Computed values

Task: estimate the DFT-LDA result for Ta₂NbN₃ (space group P6̄2c).
Answer: near-Fermi-level density of states (DOS, window half-width ≈ 0.4 eV) 0.136 states/eV per atom

Q: What does vdW-DF-C09 give for CdTi2C (space group Cm)?
A: The near-Fermi-level density of states (DOS, window half-width ≈ 0.4 eV) is 0.676 states/eV per atom.

Q: What does GGA-PBEsol give for Fe₉Sn₂Si (space group Immm)?
A: The near-Fermi-level density of states (DOS, window half-width ≈ 0.4 eV) is 0.862 states/eV per atom, the near-EF spin polarization is -21.59 %, the Voigt–Reuss–Hill shear modulus is 50.22 GPa, the E_VRH is 137.1 GPa, the highest Γ-point phonon frequency of the simulation cell is 355.1 1/cm and the largest local magnetic moment (spin contribution) is 2.603 Bohr magnetons.

Q: What does DFT-LDA give for FeTi (space group R3̄m)?
A: The near-Fermi-level density of states (DOS, window half-width ≈ 0.4 eV) is 0.468 states/eV per atom.

Task: estimate the HSE result for Y₆Si₃Te₂S (space group C2/m).
Answer: near-Fermi-level density of states (DOS, window half-width ≈ 0.4 eV) 0.204 states/eV per atom, highest Γ-point phonon frequency of the simulation cell 273.3 1/cm and energy relative to the composition-weighted average of Y₂SiTe and Y₂SiS in their P4/mmm forms 4.379 meV/atom

Q: What does GGA-PBEsol give for V₅Ni (space group P2/m)?
A: The near-Fermi-level density of states (DOS, window half-width ≈ 0.4 eV) is 1.235 states/eV per atom and the highest Γ-point phonon frequency of the simulation cell is 304.0 1/cm.

Task: estimate the HSE result for Ca₂TaO₃ (space group C2/m) (remark: doubtful: a missing or small moment may come from starting with too little spin, or none).
Answer: near-Fermi-level density of states (DOS, window half-width ≈ 0.4 eV) 0.167 states/eV per atom

Q: What does rVV10 give for SnPt₃Se₈ (space group C2/m)?
A: The near-Fermi-level density of states (DOS, window half-width ≈ 0.4 eV) is 0.237 states/eV per atom, the Voigt–Reuss–Hill shear modulus is 26.06 GPa, the E_VRH is 66.13 GPa and the Hill-averaged Poisson ratio is 0.269.

Task: estimate the LAK result for MnFe (space group P4/mmm).
Answer: near-Fermi-level density of states (DOS, window half-width ≈ 0.4 eV) 1.484 states/eV per atom

Q: What does vdW-DF3-opt1 give for LaZrPb (space group P4/nmm)?
A: The near-Fermi-level density of states (DOS, window half-width ≈ 0.4 eV) is 1.250 states/eV per atom.

Task: estimate the r²SCAN result for FeRuSi₂ (space group P4/mmm) (remark: doubtful: the average over energy may be far from the value at the Fermi level itself, and can even change the other way).
Answer: near-Fermi-level density of states (DOS, window half-width ≈ 0.4 eV) 0.227 states/eV per atom

Q: What does GGA-PBEsol give for V₄MnOs₅ (space group Amm2)?
A: The near-Fermi-level density of states (DOS, window half-width ≈ 0.4 eV) is 0.901 states/eV per atom, the Voigt–Reuss–Hill shear modulus is 135.6 GPa, the E_VRH is 355.1 GPa, the highest Γ-point phonon frequency of the simulation cell is 309.3 1/cm, the energy relative to the composition-weighted average of V₂Mn₃ and V₂Os₃ in their I4/mmm forms is -20.98 meV/atom and the Hill-averaged Poisson ratio is 0.310.

Task: estimate the GGA-PBEsol result for CaCuGa3 (space group F222).
Answer: near-Fermi-level density of states (DOS, window half-width ≈ 0.4 eV) 0.341 states/eV per atom and highest Γ-point phonon frequency of the simulation cell 253.3 1/cm

Task: estimate the HISS+SOC result for TaSe2 (space group P-6m2) (-1% biaxial strain in the (0001) plane).
Answer: near-Fermi-level density of states (DOS, window half-width ≈ 0.4 eV) 0.438 states/eV per atom

Task: estimate the GGA-PBEsol result for La₃Y₃Zn₃AlSn₂ (space group Imm2).
Answer: near-Fermi-level density of states (DOS, window half-width ≈ 0.4 eV) 0.654 states/eV per atom

Q: What does r²SCAN give for Ca₅NbO₆ (space group C2/m) (+1.2% strain applied along the [100] axis)?
A: The near-Fermi-level density of states (DOS, window half-width ≈ 0.4 eV) is 0.510 states/eV per atom, the energy relative to the unstrained structure is 1.117 meV/atom and the axial stress under uniaxial loading (tensile positive) is 2.282 GPa.

Task: estimate the HSE result for MoPt₄ (space group I4/m).
Answer: near-Fermi-level density of states (DOS, window half-width ≈ 0.4 eV) 0.661 states/eV per atom

Task: estimate the SCAN+rVV10 result for V₈NiPd (space group Cmmm).
Answer: near-Fermi-level density of states (DOS, window half-width ≈ 0.4 eV) 1.233 states/eV per atom

Task: estimate the r²SCAN result for Ag4SnSb (space group P4mm).
Answer: near-Fermi-level density of states (DOS, window half-width ≈ 0.4 eV) 0.304 states/eV per atom

Q: What does MS1 give for NbMoSi₄C₆ (space group Pmm2)?
A: The near-Fermi-level density of states (DOS, window half-width ≈ 0.4 eV) is 0.268 states/eV per atom.

Task: estimate the WC result for Ta₆C₅ (space group C2/m).
Answer: near-Fermi-level density of states (DOS, window half-width ≈ 0.4 eV) 0.322 states/eV per atom

Task: estimate the HSE result for TaSn₂ (space group I4/mcm).
Answer: near-Fermi-level density of states (DOS, window half-width ≈ 0.4 eV) 0.451 states/eV per atom

Q: What does HSE give for LaFeC (space group P4/nmm)?
A: The near-Fermi-level density of states (DOS, window half-width ≈ 0.4 eV) is 0.582 states/eV per atom and the highest Γ-point phonon frequency of the simulation cell is 654.5 1/cm.

Task: estimate the mTASK result for Nb₁₀SnPb (space group C2/m).
Answer: near-Fermi-level density of states (DOS, window half-width ≈ 0.4 eV) 0.707 states/eV per atom

Task: estimate the optB88-vdW result for CuSe (cupric selenide) (space group C2/m).
Answer: near-Fermi-level density of states (DOS, window half-width ≈ 0.4 eV) 0.420 states/eV per atom and highest Γ-point phonon frequency of the simulation cell 237.4 1/cm

Task: estimate the HISS result for TiAl₃ (titanium trialuminide) (space group I4/mmm) (using the CrAl₃ cell parameters).
Answer: near-Fermi-level density of states (DOS, window half-width ≈ 0.4 eV) 0.430 states/eV per atom and highest Γ-point phonon frequency of the simulation cell 377.7 1/cm

Task: estimate the TM result for Pd₄ZnCuAl₂ (space group Cmmm).
Answer: near-Fermi-level density of states (DOS, window half-width ≈ 0.4 eV) 0.322 states/eV per atom and energy relative to the composition-weighted average of Pd₂CuAl and Pd₂ZnAl in their I4/mmm forms 2.282 meV/atom

Task: estimate the DFT-LDA result for La₄Pt₄MgCd (space group C2/m).
Answer: near-Fermi-level density of states (DOS, window half-width ≈ 0.4 eV) 0.717 states/eV per atom

Task: estimate the rev-vdW-DF2 result for RuRhPt₄Al₆ (space group I4/mmm).
Answer: near-Fermi-level density of states (DOS, window half-width ≈ 0.4 eV) 0.281 states/eV per atom

Q: What does GGA-PBEsol give for CaSrF₂ (space group C2/m)?
A: The near-Fermi-level density of states (DOS, window half-width ≈ 0.4 eV) is 0.475 states/eV per atom and the highest Γ-point phonon frequency of the simulation cell is 290.7 1/cm.

Task: estimate the r2SCAN+SOC result for MgScPdZn (space group Imm2).
Answer: near-Fermi-level density of states (DOS, window half-width ≈ 0.4 eV) 0.543 states/eV per atom

Task: estimate the vdW-DF2 result for Ta₃AgAu₂ (space group C2/m).
Answer: near-Fermi-level density of states (DOS, window half-width ≈ 0.4 eV) 0.805 states/eV per atom